Calculated properties

formula & symmetry & case & functional & remark & result \\
\hline
Pt2InGa & P4/mmm & - & LDA & doubtful & average v$_F$ 6.995 10⁵ m/s \\
GaRuSr$_2$ & R3m & (0001) biaxial strain, ε = +0.75% & PBEsol & - & lowest zone-centre optic mode frequency (negative when imaginary) 74.08 cm^-1 \\
GaNi$_4$Ti & C2/m & - & r2SCAN & doubtful: the average over energy may be far from the value at the Fermi level itself, and can even change the other way & DOS within ~0.4 eV of E$_F$ 0.652 states/eV per atom \\
A15 PtTa$_3$ & - & - & EAM (force field) & - & bulk modulus 177 GPa \\
Y$_5$Te & P4/mmm & - & AM05 & - & DOS within ~0.2 eV of E$_F$ 1.459 states/eV per atom \\
Cd$_2$BeSTe$_2$ & P6$_3$mc & - & PBEsol & - & mean atomic volume 26.8 A^3/atom \\
Cu$_2$Rh & P$\bar{3}$m1 & - & rSCAN & - & formation energy per atom 0.04 eV/atom \\
RbSbTe2 & R3m & - & HSE03 & - & calculated E$_g$ (direct) 1.525 eV \\